| Compound | Space group | System | Method | Remark | Substitution energy E_sub [eV] |
|---|---|---|---|---|---|
| MgTaTi | #129 | W atom occupying a Ta lattice site, 1 in 8 | PBEsol | - | -0.2 |
| Ag₅In₃ | #156 | Pt atom occupying an Ag lattice site (site 3 of 5), 1 in 20 | r2SCAN | doubtful | 0.1 |
| CsCl-type AlPd | - | Cu atom occupying an Al lattice site, 1 in 16 | LDA | doubtful: it includes the strain energy of another functional's geometry | 0.9 |
| stannite copper cadmium tin selenide | - | Te atom occupying a Se lattice site, 1 in 16 | rev-vdW-DF2 | doubtful: it includes the strain energy of another functional's geometry | 0.4 |
| LiNbO3-type zinc metatitanate | #161 | Re atom occupying a Zn lattice site, 1 in 8 | r2SCAN | - | 3.2 |
| hexagonal tungsten mononitride | #187 | Zn atom occupying a W lattice site, 1 in 18 | HSE06 | doubtful: it includes the strain energy of another functional's geometry | -1.4 |
| davemaoite (monocalcium silicate) | #221 | Hf atom occupying a Ca lattice site, 1 in 8 | r2SCAN | doubtful: the cell's symmetry or starting geometry may have kept it from a lower structure | 6.5 |
| BaCu₂In | #166 | Ga atom occupying an In lattice site, 1 in 8 | HSE06 | - | 0.0 |
| O₆OsRa₂Y | #225 | Cs atom occupying a Ra lattice site, 1 in 8 | HSE06 | not the ground state; doubtful: it includes the strain energy of another functional's geometry | 4.2 |
| AgAl₄Au₃Sr₂ | #21 | Ga atom occupying an Al lattice site (site 3 of 3), 1 in 12 | r²SCAN+SOC | doubtful: it includes the strain energy of another functional's geometry | 0.0 |
| CaGa₂O₄ (monocalcium gallate) | #227 | Cd atom occupying a Ca lattice site, 1 in 4 | optB86b-vdW | doubtful: it includes the strain energy of another functional's geometry | 3.7 |
| LiNbO3 | Pm | P substituting for O (2-fold site), 1 in 18 | LDA | doubtful: it includes the strain energy of another functional's geometry | 6.7 |